Calculated properties

monoclinic HfO2 (space group P21/c), Sc on Hf's site next to interstitial Cu, charge +1, spin 1/2, about C1 symmetry, nucleus: Hf with 7 O at 2.04 to 2.27 Å, 3.76 Å from the atom with the most spin / r²SCAN on HSE06 geometries (remark: hardly checked against measurements for such a metal; the isotropic part lacks core polarization) / ¹⁷⁷Hf Fermi contact hyperfine interaction 2.68 MHz / dipolar ¹⁷⁷Hf hyperfine coupling constant T (A∥ = a<sub>iso</sub> + 2T) 0.80 MHz
4H-SiC, B–Mg complex (B<sub>C</sub>–Mg<sub>Si</sub>), on the quasi-cubic site of C and the quasi-cubic site of Si, net spin 1 μB at charge +2 and 2 μB at charge +1 / r2SCAN (remark: it has rearranged away from the named sites; one charge is never the lowest (negative U); the same atoms are lower as another defect; such barriers missed their lab check, and real ones can be far lower) / Marcus barrier for electron capture in charge state +2 0.66 eV / Marcus activation energy for hole capture by the defect in charge state +1 0.30 eV
amorphous phase of In-Ga-Zn-O with 5:1:6 cation stoichiometry, Zn atom (neighbours O at 1.88, 1.88 and 1.90 Å; nearest metal Zn at 2.63 Å; 2.14 Å from the defect) at an O vacancy (charge +2; the missing O was bonded to 2 In and 2 Zn; nearest metals Zn at 2.1 Å, In at 2.2 Å, In at 2.6 Å, Zn at 2.8 Å and Zn at 3.1 Å) / HSE06 ΔSCF on r²SCAN geometries (remark: not checked against measurements; a learned potential made the glass; without the cell's charged background, about 0.2 eV higher per unit of positive charge) / ΔBE(Zn 2p) relative to the Zn mean in the defect-free film 0.94 eV
a (100) superlattice of anatase TiO2 and GeO2, 2 and 2 cation planes in turn, stress-free, space group Pmna / r²SCAN+rVV10 (remark: not checked against measurements) / average length of the bonds to titanium 1.931 Å / shortest Ti bond length 1.901 Å / effective CN of Ti atoms 6 / largest deviation of Ti from its ideal lattice site 0.03 Å / average length of the bonds to germanium 1.902 Å / shortest Ge bond length 1.880 Å
Cu(P(CH3)3)(acac) adsorbed on Al-terminated θ-CuAl2(001) precovered with 15.9 Al per nm², 1.83 nm² cell, acac: acetylacetonate / optB88-vdW//rev-vdW-DF2 (remark: the same calculation in rev-vdW-DF2 missed its lab check on clean surfaces; an adsorbed state may be short-lived) / binding energy to the surface (negative if bound) -2.97 eV
the reaction Al(CH3)2Cl* → Al(CH3)Cl* + CH3* on Al-terminated RuAl(100) precovered with 1.9 tmm per nm², 1.07 nm² cell, tmm: trimethylenemethane / harmonic transition-state theory on r²SCAN+rVV10//rev-vdW-DF2 (remark: the same calculation in rev-vdW-DF2 missed its lab check on clean surfaces' barriers; the barrier may be too high, as the path starts above the reactants' lowest state; no saddle, and the path may rise further; may be too fast, as any rise to the separated fragments isn't counted) / log10 of the rate constant of the forward reaction in s⁻¹ at 200 °C 1.6 / log10 of the rate constant of the forward reaction in s⁻¹ at 300 °C 3.4 / log10 of the rate constant of the forward reaction in s⁻¹ at 400 °C 4.7 / log10 γ (reaction probability per gas-phase collision with the surface, no blocking by the layer, 300 °C) 0.0
pristine Ir(111), band of the rock of CH3 bonded to N (mixed with the antisymmetric N-C stretch of CH3 bonded to N; the 3rd highest in wavenumber of 4 such; 5 modes per cell) at the reacting site after the step Hf(NMe2)4 → Hf(NMe2)3* + NMe2*, 1.0 nm² cell / r²SCAN+rVV10 (remark: not checked against measurements; the product may have lower forms) / out-of-plane IR intensity per cell 0.2 km/mol
initially clean W(110) with 28.3 H atoms added per nm², recoil ejection of WH from the surface, kick along the outward normal to the group WH as a whole, which has 10 W-W and 4 W-H bonds to the surface and whose W lies 1.73 Å below the highest atom, 0.85 nm² cell at 0 K, one trajectory after a recoil of 11.28 eV, the departing fragment being the kicked atoms with any ligands that hung on them, less any that have broken away / r²SCAN molecular dynamics / highest inward force on the departing fragment 4.49 eV/Å / rise of the leaving fragment at the point of greatest force pulling it back 0.98 Å
HF + SiF<sub>3</sub>(Si(GeH<sub>3</sub>)(SiH<sub>3</sub>)<sub>2</sub>) → SiF<sub>4</sub> + SiH(GeH<sub>3</sub>)(SiH<sub>3</sub>)<sub>2</sub> (in water), undissociated molecules at 1 mol/L in pure water, no explicit solvent / ωB97M-V/C-PCM//B3LYP-D4 (remark: checked against only a few measurements) / free energy of reaction ΔG<sub>r</sub> (T = 25 °C) -120.4 kJ mol⁻¹
transition state (TS) of WBr5 + SiH3N(CH3)2 → W(N(CH3)2)Br4 + SiH3Br, a gas-phase ligand exchange, on the doublet potential energy surface / ωB97X-V / length of the forming Si–Br bond 2.45 Å / Si–Br Mayer bond order (forming bond) 0.69
Ge–O bond cleavage of the Ge(GeH<sub>3</sub>)<sub>3</sub>–OGeH<sub>3</sub> cluster (native GeOx model) by HF<sub>2</sub>⁻ in water, 3 further explicit waters, etchant at 1 mol/L, associative path / ωB97M-V/C-PCM//B3LYP-D4 (remark: this method missed its lab check; the change with temperature is unreliable) / log10(k<sub>Eyring</sub>/s⁻¹) per bond at 80 °C with 1 mol/L etchant -0.1
bare Pt(111) surface, surface Pt atom (bonded to 9 Pt, and to F of the adsorbate; level with the adsorbate-free surface's top heavy atom) beside the adsorbed product of the step MoF6 → MoF5* + F*, coverage 0.94 per nm² / PBEsol ΔSCF on r²SCAN+rVV10 geometries (remark: its lab check passed, but had no case like this; the program warned about the relaxation's electronic state; the product may have lower forms) / BE(Pt 4f7/2) relative to the Fermi edge with single-line experimental calibration 71.43 eV / binding energy offset of the platinum 4f7/2 photoemission peak from the substrate's own peak 0.37 eV
CH<sub>3</sub>Cl on η2-CuAl(001), Al/Cu termination, axes chosen so that b < c < a / RPBE//rev-vdW-DF2 (remark: the same calculation in rev-vdW-DF2 missed its lab check) / binding energy to the surface (negative if bound) 0.01 eV / formation energy taking CH<sub>4</sub>(g), HCl(g) and H<sub>2</sub>(g) as reference states 0.95 eV
anatase-type TiO<sub>2</sub> with Ti-site co-doping by 1 Lu and 1 Ta per 16 formula units, lowest arrangement found, stress-free, space group Pm, the ideal anatase cell's axes a ≤ b, single domain at 0 K and fixed strain / r²SCAN+rVV10 with PBEsol's Born charges and ε∞ (remark: this method missed its lab check; the cell is polar, so this may be a frozen ferroelectric's response) / relative permittivity ε<sub>r</sub> in the b direction from the D–E chord between ±1 MV/cm 69.7 / electric-field-induced polarisation in the b direction under 1 MV/cm 6.08 μC/cm2 / ESD at 1 MV/cm along b 2.89 J/cm³
attack by H2O2, with retention of its O–O bond, that ruptures the Al–O bond of an AlCl2(H2O)-OAl(OH)2(H2O) cluster representing Al2O3 in aqueous medium, 3 additional explicit water molecules, 1 M etchant, pathway in which the metal first binds the incoming group / ωB97M-V/SMD//B3LYP-D4 (remark: this method missed its lab check; includes the metal's uptake of water; the metal may hold too few waters; forms with a further bridge, which can be much lower, were left out) / ΔE<sub>el</sub>(separated reactants → reactant complex) -113.5 kJ mol⁻¹ / electronic energy of TS1 (Al–O bond formation and H transfer) relative to the separated reactants -74.8 kJ mol⁻¹ / electronic energy, with respect to the isolated reactants, of the intermediate with the bond unbroken and a new group other than H2O bound to the metal centre -105.8 kJ mol⁻¹ / ΔE<sub>elec</sub> of the Al–O bond-breaking transition state TS2 vs. separated reactants -58.5 kJ mol⁻¹ / ΔE<sub>el</sub>(separated reactants → product complex) -79.8 kJ mol⁻¹
amorphous In-Ga oxide (In:Ga = 1:1), Ga atom (bonded to 4 O; 2.41 Å from the defect) at interstitial H (charge +1; as a hydroxyl; nearest metals Ga at 2.3 Å, Ga at 2.4 Å, Ga at 2.7 Å, Ga at 2.8 Å and In at 2.9 Å) / HSE06 on r²SCAN geometries (remark: such values missed their lab check; a learned potential made the glass) / ⁷¹Ga quadrupole coupling constant (C_Q) -15.0 MHz
MgO, As-for-Mg substitution, neutral, 1 unpaired electron, 1e20 defects/cm³ / PBEsol (partly with r²SCAN force constants) + T-matrix and Boltzmann transport (remark: the same calculation in r2SCAN missed its lab check; leaves out scattering by the defect's spin or reorientation) / κ<sub>ph</sub> at 300 K for a 20 nm phonon-boundary scattering length 15.8 W/(m K) / κ<sub>ph</sub> at 300 K for a 100 nm phonon-boundary scattering length 23.0 W/(m K) / κ<sub>ph</sub> at 300 K for a 1000 nm phonon-boundary scattering length 29.2 W/(m K)
Zn(OH)(H<sub>2</sub>O)<sub>2</sub>-OIn(OH)<sub>2</sub>(H<sub>2</sub>O) cluster (model of an In-, Ga-, Zn- or Sn-based oxide such as IGZO or ITO) undergoing Zn-O bond cleavage by oxalic acid in aqueous solution, 3 further explicit waters, etchant at 1 mol/L, a path on which the metal first binds the new group / ωB97M-V/SMD//B3LYP-D4 (remark: this method missed its lab check; the metal has fewer neighbors than in many solids, so may react far more easily than its film; the metal may hold too few waters; ωB97M-V's barriers on metals are below measured ones; forms with a further bridge, which can be much lower, were left out) / ΔG‡(25 °C, largest rise from reactants or any earlier minimum) 31.6 kJ mol⁻¹ / log10(k<sub>Eyring</sub>/s⁻¹) per bond at 25 °C with 1 mol/L etchant 7.2
clean molybdenum (110) surface, ordered monolayer of the alcohol C10H5F17O (R-OH → RO* + ½ H2, R = 1H,1H,2H,2H-perfluorodecyl), 2.38 molecules per nm², 1 per cell / rev-vdW-DF2 (remark: this kind of calculation missed its lab check) / SAM thickness (uncoated surface's top atom to molecules' top atom, H atoms excluded) 10.4 Å
slab of Ge(111) whose top-layer atoms are each capped with one H, etch step (*Ge)GeBr3 + HCl(g) → *GeH + GeBr3Cl(g) (HCl breaking the last Ge-Ge back bond), 1.25 nm² cell / transition-state theory on RPBE//r²SCAN+rVV10 (remark: r2SCAN+rVV10 missed its lab check on barriers; a barrierless path may exist) / log10(r/s⁻¹) for barrier crossing per vacant site from the gas at 1 Torr and 25 °C -35.5 / log10(r/s⁻¹) for barrier crossing per vacant site from the gas at 1 Torr and 250 °C -19.0 / log10(r/s⁻¹) for barrier crossing per vacant site from the gas at 1 Torr and 600 °C -10.0
AlN, As-for-Al substitution, net spin 1 μB at charge -3 and 0 μB at charge -4 / DD-r²SCAN + one-dimensional multiphonon theory with HSE06 coupling (remark: one charge is never the lowest (negative U); an unsure charge correction; the repulsion is overstated; such values missed their lab check badly, and real capture can be far faster) / direct nonradiative multiphonon electron capture cross section at T = 300 K, initial charge state -3 1.9e-24 cm²
low-density amorphous structure of InGaZnO<sub>4</sub> at 5.24 grams per cubic centimetre, O atom (bonded to 3 In and 1 Ga; 2.48 Å from the defect) at an O vacancy holding one H (charge -1; as H on metal; the missing O was bonded to 1 In, 1 Ga and 1 Zn; nearest metals Ga at 1.5 Å, Zn at 1.7 Å, In at 2.3 Å, Zn at 3.0 Å and Zn at 3.3 Å) / HSE06 on r²SCAN geometries (remark: such values missed their lab check; a learned potential made the glass; it may ionize in a larger cell; metals trap two of the electrons, and in HSE06 such forms are almost never as stable as charge +1) / ¹⁷O C_Q -3.45 MHz
pristine Rh(111), band of the skeletal bend at C bonded to Ni and O (mixed with the skeletal bend at Ni bonded to three C and three Rh; 2 modes per cell) at the reacting site after the step Ni(CO)4 → Ni(CO)3* + CO*, 1.0 nm² cell / r²SCAN+rVV10 (remark: such values missed their lab check in r2SCAN+rVV10; the product may have lower forms) / ω<sub>harm</sub> (intensity-weighted mean) 405 1/cm
reaction Al(CH3CH(CH2)CH3)3* → Al(CH3CH(CH2)CH3)2* + CH3CH(CH2)CH3* on Al/Ni-terminated NiAl(110) precovered with 2.4 Me-amd per nm², 1.64 nm² cell, Me-amd: N,N'-dimethylacetamidinate / harmonic transition-state theory on RPBE//rev-vdW-DF2 (remark: the layer rearranges into a higher form than its reference, and a lower one may exist; any barrier to entering the layer is left out; may be too fast, as any rise to the separated fragments isn't counted) / log10 γ (reaction probability per gas-phase collision with the surface, no blocking by the layer, 300 °C) -48.8